First-principles data

- Hg4Se3S in Pmn21: r2SCAN + SOC (remark: The undoped crystal's own electrons and holes change the coefficient by 10 μV/K or more up to 10¹⁹ per cm³ at 300 K, up to 10²⁰ at 600 K and up to 10²⁰ at 900 K, and the second set's often at heavier doping and lower temperature too. Those values, of which some even have their sign reversed, hang on the gap, and on giving electrons and holes the same relaxation time. r2SCAN usually makes a gap too narrow. HSE06 gives these bands a gap of 0.01 eV) electrical conductivity per relaxation time σ/τ of the undoped material at room temperature 0.77 ×10¹⁸ per Ω m s, electrical conductivity per relaxation time σ/τ of the undoped material at 600 K 2.1 ×10¹⁸ per Ω m s, electrical conductivity per relaxation time σ/τ of the undoped material at 900 K 3.7 ×10¹⁸ per Ω m s